Simulation summary

1. amorphous SiC:H with a hydrogen content of 42 at.% (simulation cell Si40C44H60), reaction Si-C + HCl → Si-Cl + H-C of one molecule with one Si-C bond, one representative site: d(Si–C) = 1.92 Å, attacked Si neighbors 4 C, leaving C neighbors 2 H + 2 Si, ∠Si–C–X = 103°, 109°, 120° from this bond: transition-state theory on r2SCAN+rVV10 (remark: not checked against measurements; the glass is a bond-switching model; no tunnelling or back reaction) log10 prefactor (s⁻¹, incl. ZPE term, 25 °C) 14.0, log10(k/s⁻¹) at 400 °C, with the molecule already next to the bond 10.3, decadic logarithm of the rate in s⁻¹, normalised per bond, with the dissolved molecules in equilibrium with 1 bar of gas at 400 °C -16.2, log10 prefactor (s⁻¹, incl. ZPE term, 400 °C) 13.5, log10(k/s⁻¹) at 900 °C, with the molecule already next to the bond 11.5, decadic logarithm of the rate in s⁻¹, normalised per bond, with the dissolved molecules in equilibrium with 1 bar of gas at 900 °C -7.0